HSE06 on r2SCAN geometries predicts that an O atom (bonded to 2 In, 1 Ga and 1 Zn; 2.60 Å from the defect) at interstitial H (charge -1; as a hydroxyl; nearest metals Zn at 2.4 Å, Ga at 2.4 Å, Ga at 2.5 Å, Ga at 2.6 Å and In at 2.7 Å) in low-density non-crystalline InGaZnO4 (mass density 5.53 g/cm³) (remark: such values missed their lab check; a learned potential made the glass; metals trap two of the electrons, and in HSE06 such forms are almost never as stable as charge +1; includes a lasting rearrangement of the glass) has a quadrupole coupling C_Q of ¹⁷O of 4.18 MHz.